Cs<sub>2</sub>F<sub>4</sub>Ge [P2<sub>1</sub>/m, monoclinic] / r²SCAN / 5p orbital population per Cs atom (occupied states) 6.0 / mean energy of the filled cesium 5p states measured from the valence band edge -5.75 eV / 4s orbital population per Ge atom (occupied states) 1.5 / mean energy of the filled germanium 4s states measured from the valence band edge -3.48 eV / 4p orbital population per Ge atom (occupied states) 1.1 / mean energy of the filled germanium 4p states measured from the valence band edge -2.42 eV
AuCu3-type Ge<sub>3</sub>U [Pm-3m, cubic] / r²SCAN / density of electronic states at ε<sub>F</sub> 0.76 per eV per atom
K<sub>3</sub>Pt<sub>2</sub>S<sub>4</sub> [Cmcm, orthorhombic] / r2SCAN+rVV10 / 3p orbital population per K atom (occupied states) 6.0 / centroid of the occupied K 3p PDOS (E<sub>F</sub> = 0) -13.80 eV / 5d orbital population per Pt atom (occupied states) 8.5 / centroid of the occupied Pt 5d PDOS (E<sub>F</sub> = 0) -2.95 eV / 3p orbital population per S atom (occupied states) 4.8 / centroid of the occupied S 3p PDOS (E<sub>F</sub> = 0) -2.90 eV
Ag<sub>9</sub>Au<sub>4</sub>Zn<sub>11</sub> [Cmmm, orthorhombic] / r²SCAN / cell volume per atom 15.9 Å³ per atom
Ba2Cu2CoAmO7 [Pmm2] / r2SCAN+U / Cu quadrupolar coupling magnitude 61.5 MHz / max. NQR freq. (Cu) 31.2 MHz / zz component of the Co electric-field-gradient tensor in its principal axis system 11.2 ×10²¹ V/m² / η of the EFG at Co 0.96 / Co quadrupolar coupling magnitude 114 MHz / max. NQR freq. (Co) 21.9 MHz
CuDySn [P6<sub>3</sub>/mmc, hexagonal] / r²SCAN / elastic stiffness C11 177 GPa / elastic stiffness C12 69.3 GPa / elastic stiffness C13 51.5 GPa / elastic stiffness C33 91.2 GPa / elastic stiffness C44 57.5 GPa
HoAlO3 [Pnma] / r²SCAN / density-of-states mass of conduction electrons 2.6 m₀ / N<sub>c</sub> at 300 K 1e+20 cm^-3 / splitting between the lowest and second-lowest conduction bands 0.12 eV / m<sub>h</sub> 2.2 m₀ / valence-band density-of-states effective mass 2.6 m₀ / N<sub>V</sub> (300 K) 1.1e+20 cm^-3
BTe<sub>4</sub>Y<sub>5</sub> [I4, tetragonal] / r2SCAN+rVV10 (remark: metallic, and in good metals electrons carry most of the heat) / Pugh's ratio B/G 1.68 / longitudinal sound velocity v<sub>L</sub> 4.39 km s⁻¹ / speed of sound (transverse waves) 2.53 km s⁻¹ / average elastic wave velocity v<sub>m</sub> 2.81 km s⁻¹ / Debye characteristic temperature 277 K / glass limit of κ<sub>lat</sub> 0.58 W/m-K
Au<sub>3</sub>Cu<sub>4</sub>Pd [Pmma, orthorhombic] / r²SCAN / imaginary part of the interband dielectric function at 0.5 eV 49 / imaginary part of the interband dielectric function at 0.75 eV 27 / imaginary part of the interband dielectric function at 1 eV 22 / imaginary part of the interband dielectric function at 1.25 eV 17 / imaginary part of the interband dielectric function at 1.5 eV 14 / imaginary part of the interband dielectric function at 2 eV 12
AgAl<sub>4</sub>Ga [P2/c, monoclinic] / r²SCAN / CIE L* 95 / a* 0.00 / CIELAB b* 0.00 / C* (CIELAB color) 0.00
As<sub>2</sub>CaMg<sub>2</sub>Pd<sub>2</sub> [R-3m, rhombohedral] / r²SCAN / NN Pd–As separation 2.58 Å / NN Mg–Pd separation 2.68 Å / NN Ca–As separation 3.14 Å
Ag<sub>3</sub>GeSr<sub>4</sub> [Pmm2, orthorhombic] / r²SCAN / 4d orbital population per Ag atom (occupied states) 9.9 / centroid of the occupied Ag 4d PDOS (E<sub>F</sub> = 0) -5.02 eV / 4s orbital population per Ge atom (occupied states) 1.8 / centroid of the occupied Ge 4s PDOS (E<sub>F</sub> = 0) -7.86 eV / 4p orbital population per Ge atom (occupied states) 4.0 / centroid of the occupied Ge 4p PDOS (E<sub>F</sub> = 0) -1.39 eV
IrS<sub>2</sub> [C2/m, monoclinic] / r²SCAN / CIE L* 70 / a* -1 / CIELAB b* -3 / C* (CIELAB color) 3
TiP4O12 [C2/c] / r²SCAN / r2SCAN-calculated gap in the absence of spin-orbit effects 2.91 eV
NiPt<sub>4</sub>Zn<sub>5</sub> [P4/mmm, tetragonal] / r²SCAN / CIE L* 81 / a* 0.00 / CIELAB b* 6 / C* (CIELAB color) 6
Ba<sub>2</sub>Ir<sub>2</sub>Sn<sub>3</sub>Zn [Cm, monoclinic] / r²SCAN (remark: metallic, and in good metals electrons carry most of the heat) / Pugh's ratio B/G 2.30 / longitudinal sound velocity v<sub>L</sub> 3.35 km s⁻¹ / speed of sound (transverse waves) 1.76 km s⁻¹ / average elastic wave velocity v<sub>m</sub> 1.96 km s⁻¹ / Debye characteristic temperature 197 K / glass limit of κ<sub>lat</sub> 0.43 W/m-K
Ag<sub>2</sub>Ca<sub>3</sub>In<sub>4</sub> [C2/m, monoclinic] / r²SCAN / 4d orbital population per Ag atom (occupied states) 9.8 / centroid of the occupied Ag 4d PDOS (E<sub>F</sub> = 0) -4.87 eV / 5s orbital population per In atom (occupied states) 1.3 / centroid of the occupied In 5s PDOS (E<sub>F</sub> = 0) -5.56 eV / 5p orbital population per In atom (occupied states) 2.8 / centroid of the occupied In 5p PDOS (E<sub>F</sub> = 0) -2.02 eV
Mn<sub>2</sub>RhS<sub>4</sub> [P4<sub>1</sub>22, tetragonal] / r2SCAN shifted to the HSE06 gap / ordinary index n<sub>o</sub> at 589 nm (E ⊥ c) 3.76 / n<sub>c</sub>(589 nm) 3.71
Co<sub>2</sub>Ni<sub>3</sub> [R-3m, rhombohedral] / r²SCAN / logarithmic derivative of the magnetic moment with respect to volume 0.51 / bulk modulus 222 GPa
GdRbSSe [R3m, rhombohedral] / r2SCAN+rVV10 / NN Gd–S separation 2.80 Å / NN Gd–Se separation 2.90 Å / NN Rb–S separation 3.34 Å
Ho<sub>2</sub>Li<sub>3</sub>PmS<sub>6</sub> [C2/m, monoclinic] / r²SCAN / NN Li–S separation 2.66 Å / NN Ho–S separation 2.72 Å / NN Pm–S separation 2.80 Å
Pd4AgZn5 [P4/mmm] / r²SCAN / density of electronic states at ε<sub>F</sub> 0.25 per eV per atom
AgNp<sub>2</sub>Se<sub>6</sub>Tl<sub>2</sub> [P-1, triclinic] / r2SCAN+rVV10 / computed electronic band gap E<sub>g</sub> with SOC included 0.00 eV
Ag7CoF12 [P-1] / r2SCAN+U / effective mass of electrons at an angle of 13° to the crystallographic c axis 0.72 m₀ / effective electron mass at 24° to the b* axis 2.8 m₀ / m<sub>e</sub>* (⊥ bc) 32 m₀